4H-silicon carbide, P_i, 4H polytype, +3 charge state, defect concentration 1×10²⁰ cm⁻³, free-carrier scattering neglected, directionally averaged / HSE06 (partly with r2SCAN force constants) + T-matrix and Boltzmann transport (remark: the same calculation in r2SCAN missed its lab check on dopants that give free carriers; the defect's scattering is probably a little low; from a small supercell, whose images affect the defect strongly) / lattice thermal conductivity κ_L at 300 K with the defect modeled as a massless force-constant perturbation 305 W/(m K)